DFT results

r2SCAN molecular dynamics predicts that the recoil ejection of N from the surface of initially bare cubic TaN(100), then modified (added O: 5.2 per nm²) (N sitting 0.81 Å below the top atom, 3-fold coordinated to substrate Ta, one run after a 10.39 eV kick straight out along the normal, lateral cell area 0.77 nm², 0 K) has a normal kinetic energy of the N atom at 4.62 fs of 8.80 eV, a normal kinetic energy of the N atom at 9.91 fs of 5.86 eV, a normal kinetic energy of the N atom at 15.34 fs of 3.86 eV, a normal kinetic energy of the N atom at 23.05 fs of 2.63 eV, a normal kinetic energy of the N atom at 33.39 fs of 1.67 eV and a normal kinetic energy of the N atom at 43.34 fs of 1.17 eV.